DFT results

compound & symmetry & system & functional & remark & result \\
\hline
alpha-cristobalite SiO2 (101) surface carrying 4.9 × 10¹⁴ single silanols/cm² & - & band of the O-H stretch of hydrogen-bonded OH bonded to Hf and Si (one mode per cell) at the reacting site after the step O-SiMe3* + HfCl4 → O-HfCl3* + SiMe3Cl (earlier: SiMe3(NMe2) binds at O-H and loses NMe2 as HNMe2), computational cell 1.6 nm² in area & rev-vdW-DF2 & such values missed their lab check in r2SCAN+rVV10; the product may have lower forms & harmonic wavenumber 3391 cm-1 \\
AlN(10-10) with OH and H coadsorbed one per site on all first-layer Al and N atoms respectively & - & band of the O-H stretch of hydrogen-bonded OH bonded to Al and Hf (one mode per cell) at the reacting site after the step O-H* + Hf(NMe2)4 → O-Hf(NMe2)3* + HNMe2, computational cell 0.9 nm² in area & r2SCAN+rVV10 & noisy force constants; the product may have lower forms & harmonic wavenumber 3530 cm-1; harmonic wavenumber with D in place of H 2569 cm-1 \\
Cu2O & Pn-3m & N on O's site next to a vacancy of O, charge 0, Cs but nearly C2v symmetry, local vibrational mode: the highest of 3 & r2SCAN & its lab check passed, but had no case like this; a nearby empty level may soften the modes too much & harmonic wavenumber 712 cm-1; harmonic wavenumber (¹⁵N in place of ¹⁴N at the defect's N) 693 cm-1 \\
GaN (gallium mononitride) & - & As–B complex (AsN–BGa), charge +4, C1 symmetry, local vibrational mode: the highest of 5 found about its light atoms, an asymmetric N-B-N stretch & r2SCAN & further local modes may be missing & harmonic wavenumber 1156 cm-1; harmonic wavenumber (¹⁰B in place of ¹¹B at the defect's B) 1193 cm-1; harmonic wavenumber (¹⁵N in place of ¹⁴N at an N 1.44 Å from the defect's B) 1146 cm-1 \\
rutile SnO2 & P42/mnm & In on Sn's site next to N on O's site, charge +3, C1 symmetry, local vibrational mode: the 2nd highest of 2 found about its light atoms, an asymmetric O-N-O stretch & PBEsol at r2SCAN's lattice & its lab check passed, but had no case like this & harmonic wavenumber 882 cm-1 \\
uncovered (111) face of aluminum & - & band of the antisymmetric deformation of CH3 bonded to Si (mixed with the umbrella of CH3 bonded to N; 7 modes per cell) at the reacting site before the step SiMe3* → SiMe2* + Me* (earlier: SiMe3(NMe2) dissociates at its bond to NMe2), computational cell 1.1 nm² in area & rev-vdW-DF2 & such values missed their lab check in r2SCAN+rVV10 & harmonic wavenumber (intensity-weighted mean) 1399 cm-1 \\
4H-carborundum & P6_3mc, No. 186 & Mg–F complex (Mg_Si–F_i), 4H polytype, charge +1, C1 but nearly Cs symmetry, local vibrational mode: the 5th highest of 5, mostly of atoms other than the defect's F and Mg, in a phonon gap & r2SCAN & its lab check passed, but had no case like this; the ground state's spin is unsure & harmonic wavenumber 644 cm-1 \\
zinc-blende ZnSe & F-43m & vacancy of Se next to interstitial H, charge -1, C2v symmetry, local vibrational mode: the 3rd highest of 3, a bend or wag of H across its bonds to Zn and Zn & r2SCAN & the cell may be too small & harmonic wavenumber 581 cm-1; harmonic wavenumber (64-site cell, one k-point) 573 cm-1; harmonic wavenumber (D in place of the defect's H) 414 cm-1 \\
amorphous HfO2 with 6.7 OH per nm² & - & band of the O-H stretch of OH bonded to two Hf (the lower in wavenumber of 2 such; one mode per cell) at the reacting site before the step O-H* + O-HfCl3* → (O)2HfCl2* + HCl (earlier: HfCl4 binds at O-H and loses Cl as HCl), 1.2 nm² cell & r2SCAN+rVV10 & such values missed their lab check in r2SCAN+rVV10; one small patch, and a learned potential made the glass & harmonic wavenumber 3753 cm-1; anharmonic wavenumber (Morse estimate) 3566 cm-1; harmonic wavenumber with D in place of H 2730 cm-1 \\
uncovered (111) face of iridium & - & band of the rock of CH3 bonded to N (the 3rd highest in wavenumber of 3 such; one mode per cell) at the reacting site after the step SiMe3* → SiMe2* + Me* (earlier: SiMe3(NMe2) dissociates at its bond to NMe2), computational cell 1.0 nm² in area & r2SCAN+rVV10 & such values missed their lab check in r2SCAN+rVV10; the product may have lower forms & harmonic wavenumber 1071 cm-1; harmonic wavenumber with D in place of H 826 cm-1 \\
amorphous InGaZnO4 with 6.9 OH/nm² & - & gain peak (mostly the O-H stretch of hydrogen-bonded OH bonded to Sn) in the infrared difference spectrum (after less before, reacting groups only, field normal to the surface, 20 cm-1 line width) of the step O-SnMe3* + H2O → O-SnMe2(OH)* + CH4 (earlier: SnMe4 binds at O-H and loses Me as CH4), computational cell 1.2 nm² in area & r2SCAN+rVV10 & such values missed their lab check in r2SCAN+rVV10; one small patch, and a learned potential made the glass; the product may have lower forms & harmonic wavenumber 3417 cm-1 \\
uncovered (0001) face of ruthenium & - & band of the rock of CH3 bonded to three Ru (the lower in wavenumber of 2 such; one mode per cell) at the reacting site after the step OMe* → O* + CH3* (earlier: OMe is adsorbed alone), computational cell 1.0 nm² in area & PBEsol & such values missed their lab check in r2SCAN+rVV10; the product may have lower forms & harmonic wavenumber 416 cm-1 \\